{"compound": "CH3C(CH2)CH2_ad on N-term. ε-TaN(10-11)", "method": "rev-vdW-DF2", "remark": "this method missed its lab check", "formation energy (against CH4(g) and H2(g)) [eV]": 1.70}
{"compound": "atomic Si adsorbed on Si-terminated NbSi2(10-12)", "method": "optB88-vdW//rev-vdW-DF2", "remark": "the same calculation in rev-vdW-DF2 missed its lab check", "formation energy (against SiH4(g) and H2(g)) [eV]": -0.25}
{"compound": "NH* on Ir(111) at a NH precoverage of 5.8 nm⁻²", "system": "surface cell area 1.03 nm²", "method": "rev-vdW-DF2", "remark": "this method missed its lab check on clean surfaces", "formation energy (against NH3(g) and H2(g)) [eV]": 0.66, "change in adsorption energy from the clean surface (positive if weaker) [eV]": 0.88}
{"compound": "adsorbed cyclo-CCCH2CH2CHCHCHCH2 on the (211) surface of rhodium", "method": "RPBE//rev-vdW-DF2", "remark": "the same calculation in rev-vdW-DF2 missed its lab check", "formation energy (against CH4(g) and H2(g)) [eV]": 9.17}
{"compound": "substitutional F on the O site in amorphous In-Ga-O (In:Ga = 2:1)", "system": "at an O site with original bond lengths of 1.92 and 1.94 Å (Ga–O) and 2.06 Å (In–O), E_F at the CBM, relative to ½F2 and ½O2", "method": "DFT-HSE06", "remark": "a learned potential made the glass; not checked against measurements; one site in one model; includes a lasting rearrangement of the glass", "formation energy (charge +1) [eV]": -1.77}
{"compound": "O at an interstitial site in amorphous In-Ga-Zn oxide (In:Ga:Zn = 1:1:2 at. ratio)", "system": "at a site where it rests at charge 0 as a peroxide ion, with O bonded to Zn at 1.96 Å, In at 2.16 Å, and O bonded to Zn at 2.00 Å, Zn at 2.25 Å, Fermi level at the conduction band minimum, against ½O2", "method": "HISS", "remark": "a learned potential made the glass; not checked against measurements, and a related check on crystals missed; a single hole may be bound too weakly; one site in one model", "formation energy (charge -1) [eV]": 0.22}
{"compound": "adsorbed RuH(PF3)4 on Al-terminated RuAl(100)", "method": "r2SCAN+rVV10//rev-vdW-DF2", "remark": "the same calculation in rev-vdW-DF2 missed its lab check; some starts fell apart, so it may be short-lived", "formation energy (against Ru(s), HF(g), PH3(g) and H2(g)) [eV]": -10.21}
{"compound": "Zn(acac) adsorbed on Cu(111)", "system": "acac: acetylacetonate", "method": "rev-vdW-DF2", "remark": "this method missed its lab check", "formation energy (against Zn(s), CH4(g), H2O(g) and H2(g)) [eV]": 4.22}
{"compound": "SiClF2 adsorbed on Si-terminated IrSi(011) (axes b < a < c)", "method": "optB88-vdW//rev-vdW-DF2", "remark": "the same calculation in rev-vdW-DF2 missed its lab check; some starts fell apart, so it may be short-lived", "formation energy (against HF(g), SiH4(g), HCl(g) and H2(g)) [eV]": -4.84}
{"compound": "CCHCHCHC on the (0001) surface of ruthenium", "method": "optB88-vdW//rev-vdW-DF2", "remark": "the same calculation in rev-vdW-DF2 missed its lab check", "formation energy (against CH4(g) and H2(g)) [eV]": 3.95}
{"compound": "F_O defect in a-In-Ga-Zn-O with a cation ratio of In:Ga:Zn = 1:3:6", "system": "at an O site with original bond lengths of 1.82 and 1.83 Å (Ga–O) and 1.98 Å (Zn–O), E_F at the CBM, relative to ½F2 and ½O2", "method": "HSE06 (relaxed in HSE06)", "remark": "a learned potential made the glass; not checked against measurements; one site in one model; the ion has left its site, so it's more like an interstitial near a neutral vacancy", "formation energy (charge -1) [eV]": 0.38}
{"compound": "adsorbed CH3CH(CH3)NH on Si-terminated NiSi2(111)", "method": "rev-vdW-DF2", "remark": "this method missed its lab check", "formation energy (against CH4(g), NH3(g) and H2(g)) [eV]": 1.00}
{"compound": "N on O's site in amorphous Ga-Zn oxide (Ga:Zn = 5:1)", "system": "at an O site originally bonded to Ga at 1.80 Å, Ga at 1.83 Å, Zn at 2.03 Å, Fermi level at the conduction band minimum, against ½N2 and ½O2", "method": "HISS", "remark": "a learned potential made the glass; not checked against measurements, and a related check on crystals missed; one site in one model", "formation energy (charge +1) [eV]": 6.98, "formation energy (charge -1) [eV]": 3.27}
{"compound": "O_i near the a-SiO2/a-InGaZnO4 interface", "system": "2.9 Å into the amorphous InGaZnO4 from interface 2, bonded to 2 O + 1 Zn at charge +2, bonded to 1 In + 1 Si + 2 Zn at charge -2, Fermi level at the VBM of amorphous InGaZnO4, against O2 molecules", "method": "DFT-r2SCAN", "remark": "one site in one model; includes a wider rearrangement of the stack; not converged with the cell's size; an unsure charge correction; its depth differs with its charge; not checked against measurements", "formation energy (charge -2) [eV]": 2.55}
{"compound": "O interstitial in amorphous Ga2O3", "system": "where, in charge state 0, a peroxide bond joins an O with 2.07 and 2.08 Å bonds to Ga and an O with 1.92 and 1.96 Å bonds to Ga, E_F at the conduction band bottom, referenced to half the energy of O2", "method": "DFT-r2SCAN", "remark": "a learned potential made the glass; not checked against measurements, and a related check on crystals missed; one site in one model", "formation energy (charge 0) [eV]": 0.55, "formation energy (charge -2) [eV]": -1.84}
{"compound": "O interstitial in amorphous In-Zn-O (In:Zn = 2:1)", "system": "at a site where it rests at charge 0 as a peroxide ion, with O bonded to Zn at 2.02 Å, In at 2.31 Å, and O bonded to In at 2.12 Å, Zn at 2.15 Å, Zn at 2.16 Å, Fermi level at the conduction band minimum, against ½O2", "method": "HSE06 (relaxed in HSE06)", "remark": "a learned potential made the glass; not checked against measurements, and a related check on crystals missed; one site in one model; a lower form of another sort isn't counted", "formation energy (charge -1) [eV]": 0.85}
{"compound": "molecular N2 at an interstitial site in a-In-Ga-O (In:Ga atomic ratio 1:1)", "system": "average over void-adjacent sites, E_F = E_C, referenced to gas-phase N2", "method": "HSE06 (relaxed in HSE06)", "remark": "a learned potential made the glass; not checked against measurements; without dispersion", "formation energy (charge 0) [eV]": 1.50}
{"compound": "Ti(CH3NCH2)(N(CH3)2)2Cp adsorbed on Si-terminated C54-TiSi2(111)", "method": "r2SCAN+rVV10//rev-vdW-DF2", "remark": "the same calculation in rev-vdW-DF2 missed its lab check", "formation energy (against Ti(s), CH4(g), NH3(g) and H2(g)) [eV]": 9.80}
{"compound": "atomic Si adsorbed on Si-terminated ZrSi2(021) (axes c < a < b)", "method": "optB88-vdW//rev-vdW-DF2", "remark": "the same calculation in rev-vdW-DF2 missed its lab check", "formation energy (against SiH4(g) and H2(g)) [eV]": -0.34}
{"compound": "CH2CC adsorbed on Ru/Si-terminated CsCl-type RuSi(110)", "method": "RPBE//rev-vdW-DF2", "remark": "the same calculation in rev-vdW-DF2 missed its lab check", "formation energy (against CH4(g) and H2(g)) [eV]": 5.18}
{"compound": "substitutional F on the O site in amorphous In-Ga-O (In:Ga = 1:2)", "system": "at an O site with original bond lengths of 1.94 and 1.97 Å (Ga–O) and 2.19 Å (In–O), E_F at the CBM, relative to ½F2 and ½O2", "method": "DFT-HSE06", "remark": "a learned potential made the glass; not checked against measurements; one site in one model; includes a lasting rearrangement of the glass", "formation energy (charge -1) [eV]": 0.62}
{"compound": "N_O defect in a-In-Ga-Zn-O with a cation ratio of In:Ga:Zn = 1:2:1", "system": "at an O site originally bonded to Ga at 1.84 Å, Zn at 1.88 Å, Ga at 1.88 Å, Fermi level at the conduction band minimum, against ½N2 and ½O2", "method": "DD-PBE0", "remark": "a learned potential made the glass; not checked against measurements, and a related check on crystals missed; a single hole may be bound too weakly; one site in one model; may include the glass's own relaxation", "formation energy (charge 0) [eV]": 4.32}
{"compound": "Si-terminated hexagonal MoSi2(10-11) with adsorbed SiClN(CH3)2", "method": "RPBE//rev-vdW-DF2", "remark": "the same calculation in rev-vdW-DF2 missed its lab check", "formation energy (against CH4(g), NH3(g), SiH4(g), HCl(g) and H2(g)) [eV]": 0.92}
{"compound": "CH2C(C)CH2/θ-CuAl2(001) (Al-terminated)", "method": "r2SCAN+rVV10//rev-vdW-DF2", "remark": "the same calculation in rev-vdW-DF2 missed its lab check; the surface itself rearranges", "formation energy (against CH4(g) and H2(g)) [eV]": 4.41}
{"compound": "Al(CH3)Cl on the (111) surface of nickel", "method": "RPBE//rev-vdW-DF2", "remark": "the same calculation in rev-vdW-DF2 missed its lab check; some starts fell apart, so it may be short-lived", "formation energy (against Al(s), CH4(g), HCl(g) and H2(g)) [eV]": -1.30}
{"compound": "Rh(CH3NC(CH3)NCH2) on the Al/Rh-terminated RhAl(110) surface", "method": "optB88-vdW//rev-vdW-DF2", "remark": "the same calculation in rev-vdW-DF2 missed its lab check", "formation energy (against Rh(s), CH4(g), NH3(g) and H2(g)) [eV]": 4.36}
{"compound": "F at an interstitial site in amorphous In-Ga-Zn oxide (In:Ga:Zn = 2:2:1 at. ratio)", "system": "fluoride site in the -1 state, F–cation distances 2.15 Å (Ga), 2.25 Å (Ga), 2.27 Å (In), E_F at the CB edge, w.r.t. ½F2", "method": "HISS", "remark": "a learned potential made the glass; not checked against measurements; one site in one model", "formation energy (charge -1) [eV]": -3.39}
{"compound": "Ni(cyclo[CCHCHCHCH])(NO) adsorbed on Ni/Si-terminated NiSi(111)", "method": "r2SCAN+rVV10//rev-vdW-DF2", "remark": "the same calculation in rev-vdW-DF2 missed its lab check; some starts fell apart, so it may be short-lived", "formation energy (against Ni(s), CH4(g), NH3(g), H2O(g) and H2(g)) [eV]": 7.63}
{"compound": "Mo(CH3C(CH2)(CH3)N)((CH3)3CN)(N(CH3)2)2 adsorbed on Si-terminated Mo3Si(110)", "method": "optB88-vdW//rev-vdW-DF2", "remark": "the same calculation in rev-vdW-DF2 missed its lab check", "formation energy (against Mo(s), CH4(g), NH3(g) and H2(g)) [eV]": 6.92}
{"compound": "H2O/2OH defect from one additional water molecule in amorphous In-Ga-Zn-O (cation composition 10:1:1)", "system": "at a site beside a void where it rests at charge 0 as two hydroxyls, with O bonded to Zn at 2.11 Å, In at 2.16 Å, In at 2.26 Å, and O bonded to Zn at 2.10 Å, In at 2.14 Å, In at 2.39 Å, Fermi level at the conduction band minimum, against water vapour", "method": "DFT-HSE06", "remark": "a learned potential made the glass; not checked against measurements, and a related check on crystals missed; without dispersion; one site in one model", "formation energy (charge 0) [eV]": -0.96}
{"compound": "CNH2 on the (110) surface of tungsten", "method": "RPBE//rev-vdW-DF2", "remark": "the same calculation in rev-vdW-DF2 missed its lab check", "formation energy (against CH4(g), NH3(g) and H2(g)) [eV]": 0.95}
{"compound": "SiHBr2 adsorbed on Si-terminated HfSi(210) (axes b < c < a)", "method": "r2SCAN+rVV10//rev-vdW-DF2", "remark": "the same calculation in rev-vdW-DF2 missed its lab check; some starts fell apart, so it may be short-lived", "formation energy (against HBr(g), SiH4(g) and H2(g)) [eV]": -3.51}